Computed values

Q: What does r²SCAN give for a neutral Ba monovacancy (8-fold site) in Ba-Bi compound Ba2Bi (#139) (supercell of 30 atoms)?
A: The density of states within about 0.4 eV of the Fermi level is 0.441 states/eV per atom.

Q: What does rev-vdW-DF2 give for Mo2STe2Se (Pm)?
A: The density of states within about 0.4 eV of the Fermi level is 0.351 states/eV per atom and the energy of mixing from Mo2STe3 and Mo2SSe3 in the Pm structure is -37.93 meV/atom.